Simulation summary

| Crystal | Space group | Method | Remark | Result |
|---|---|---|---|---|
| KAgScCl5 | C2/c, No. 15 | r²SCAN+rVV10 | - | electrons per atom (filled shells, K 3p) 6.0; band centre from the valence band top (filled shells, K 3p) -12.17 eV; electrons per atom (filled shells, Ag 4d) 9.9; band centre from the valence band top (filled shells, Ag 4d) -1.58 eV; electrons per atom (filled shells, Sc 3d) 1.5; electrons per atom (filled shells, Cl 3p) 5.6 |
| Ra2SrUO6 | P21/c, No. 14 | r²SCAN+SOC | - | valence spin splitting 0.00 meV; valence spin splitting coefficient α 0.00 eV Å; conduction spin splitting 0.00 meV; conduction spin splitting coefficient α 0.00 eV Å |
| Fr2TlInBr6 | Fm-3m, No. 225 | DFT-HSE06 | - | computed band gap 2.29 eV |
| Zr2TcIr | Fm-3m, No. 225 | DFT-r2SCAN | - | colour CIELAB (L*) 78; colour CIELAB (a*) 2; colour CIELAB (b*) 2; colour CIELAB (C*) 2 |
| RbLuCuS3 | Cmcm, No. 63 | DFT-HSE06 | - | computed band gap 0.43 eV |
| Li2Tl2NpS4 | C2/m, No. 12 | DFT-r2SCAN | - | effective density of valence states at 300 K 3.1e+20 per cm³; distance to the next valence band of its spin 0.04 eV; distance to the valence top of the other spin 0.15 eV |
| NaLi3MnH6 | R-3m, No. 166 | DFT-r2SCAN | - | quadrupole coupling size (Li) 0.331 MHz; highest NQR line (Li) 0.170 MHz; field gradient Vzz (Mn) 7.89 ×10²¹ V/m²; field gradient's asymmetry (Mn) 0.00; quadrupole coupling size (Mn) 63.0 MHz; highest NQR line (Mn) 18.9 MHz |
| BaZrGeO5 | C2/c, No. 15 | DFT-r2SCAN | elastically unstable | elastic constant (C44) -13.7 GPa; elastic constant (C55) 73.1 GPa; elastic constant (C66) 44.0 GPa; elastic constant (C15) 47.1 GPa; elastic constant (C25) 5.9 GPa; elastic constant (C35) -20.2 GPa |